Computed values

## ordered Cd0.75Hg0.25Se(010) slab (space group Pmc21), 14.9 Å thin film
PBEsol results
γ_surf: 0.24 J/m2

## WCuAl intermetallic (space group P3112), (0001) face, 10.6 Å thin film
EAM (force field) results
γ_surf: 1.53 J/m2

## Ga4Al2AsSb5(100) slab (space group C2), 6.4 Å thin film
PET-OMAD-S (machine-learned potential) results
γ_surf: 0.57 J/m2

## cesium mercury fluoride (Cs2HgF4) (space group I4/mmm), (001) face, 21.4 Å thin film
HSE06 results
γ_surf: 0.13 J/m2

## barium gold silicide (BaAu3Si) (space group I4mm), (100) face, 9.3 Å thin film
HSEsol+SOC results
remark: doubtful: it includes the strain energy of another functional's geometry
γ_surf: 0.84 J/m2

## zirconium telluride (ZrTe2) (space group C2/m), (010) face, 7.7 Å thin film
r2SCAN results
γ_surf: 0.82 J/m2

## Ni2Zr3Ge4 (space group C2/m), (010) surface, 6.0 Å film
HSE06 results
remark: doubtful: it includes the strain energy of another functional's geometry
γ_surf: 1.72 J/m2

## thallium iodide (TlI3) (space group Pnma), (010) face, 6.2 Å thin film
r2SCAN results
γ_surf: 0.06 J/m2

## rubidium potassium cobalt hydride (Rb2KCoH6) (space group Fm-3m), (110) face, 5.9 Å thin film
r2SCAN results
γ_surf: 0.41 J/m2

## TiTa6W5 intermetallic (space group Immm), (001) face, 13.6 Å thin film
HISS results
remark: doubtful: it includes the strain energy of another functional's geometry
γ_surf: 3.34 J/m2

## NiAu2Sn4 (space group C2/m), (001) surface, 11.5 Å film
GAM results
remark: doubtful: it includes the strain energy of another functional's geometry
γ_surf: 0.30 J/m2

## β-Be3N2(10-10) slab, 4.9 Å thin film
PET-OMat-S (machine-learned potential) results
γ_surf: 1.58 J/m2

## ordered ScTe0.5Se0.5(11-20) slab (space group P-6m2), 5.8 Å thin film
PBEsol results
γ_surf: 0.92 J/m2

## Pd3Sn intermetallic (space group I4/mmm), (100) face, 6.1 Å thin film
SevenNet-l3i5 (machine-learned potential) results
γ_surf: 1.14 J/m2

## Sc4GeO8(100) slab (space group C2/m), 15.1 Å thin film
HSE06 results
γ_surf: 1.26 J/m2

## Co4PtNi3 intermetallic (space group R3m), (11-20) face, 3.8 Å thin film
r2SCAN results
γ_surf: 2.29 J/m2

## CaAg2ZnF8 (space group C2/m), (010) surface, 10.3 Å film
r2SCAN+SOC results
remark: doubtful: it includes the strain energy of another functional's geometry
γ_surf: 0.37 J/m2

## sodium aluminum iodide (NaAlI4) (space group I-4), (100) face, 7.1 Å thin film
PBEsol results
γ_surf: 0.02 J/m2

## Na2PtS2 (space group Immm), (010) surface, 16.5 Å film
PET-OMat-S+D3(BJ) (machine-learned potential) results
γ_surf: 0.71 J/m2

## sodium thallium iodide (Na4TlI5) (space group Immm), (010) face, 9.9 Å thin film
PET-MAD-S 1.6+D3(BJ) (machine-learned potential) results
γ_surf: 0.18 J/m2

## calcium magnesium tungsten oxide (Ca2MgWO6) (space group P21/c), (010) face, 11.1 Å thin film
r2SCAN results
γ_surf: 1.51 J/m2

## zirconium nitride (Zr3N) (space group R-3c), (10-10) face, 8.1 Å thin film
MACE-MPA-0 (machine-learned potential) results
γ_surf: 1.91 J/m2

## magnesium manganese fluoride (MgMnF4) (space group C2/c), (001) face, 5.5 Å thin film
HSE06 results
γ_surf: 0.62 J/m2

## FeGa2Al6 (space group P-62m), (10-10) surface, 12.1 Å film
r2SCAN+SOC results
γ_surf: 0.88 J/m2

## MoCo2Al intermetallic (space group P4/mmm), (110) face, 3.8 Å thin film
r2SCAN results
γ_surf: 2.80 J/m2

## yttrium iron carbide (Y2FeC2) (space group C2/m), (010) face, 10.0 Å thin film
PBEsol results
γ_surf: 1.36 J/m2

## lead tin selenide (Pb3Sn2Se5) (space group R-3m), (11-20) face, 6.4 Å thin film
LDA results
remark: doubtful: it includes the strain energy of another functional's geometry
γ_surf: 0.63 J/m2

## ScRh4 intermetallic (space group I4/m), (110) face, 4.3 Å thin film
rev-vdW-DF2 results
remark: doubtful: it includes the strain energy of another functional's geometry
γ_surf: 2.51 J/m2

## TiAu9 intermetallic (space group C2/m), (010) face, 6.0 Å thin film
PBEsol results
γ_surf: 1.39 J/m2

## CaAu2Al intermetallic (space group R-3m), (11-20) face, 8.9 Å thin film
PBEsol+D3(BJ) results
remark: doubtful: it includes the strain energy of another functional's geometry
γ_surf: 1.48 J/m2

## Mg3ZrAu2 intermetallic (space group Pmc21), (110) face, 12.1 Å thin film
r2SCAN results
remark: doubtful: it includes the strain energy of another functional's geometry
γ_surf: 1.30 J/m2

## Pd2Sn3 intermetallic (space group P63/mmc), (0001) face, 6.5 Å thin film
WC results
remark: doubtful: it includes the strain energy of another functional's geometry
γ_surf: 0.88 J/m2